a free-standing (101) film of 6 cation layers cut from tetragonal (P42/nmc) Hf0.5Zr0.5O2, indexed on a 3.6 × 3.6 × 5.2 Å cell, Hf and Zr in alternate planes, bare, doped with 2 Sc for Hf and 1 O vacancy per 45 Å² cell, dopants in the second cation layer
functional: r2SCAN on r2SCAN+rVV10 geometries
remark: not checked against measurements; the doped film is only metastable
E_sol, Sc from bixbyite Sc2O3, monoclinic HfO2 given off: -0.170 eV per Sc
Δ(E_vac,near − E_vac,far) on doping (faces near to and far from the dopants): -0.96 eV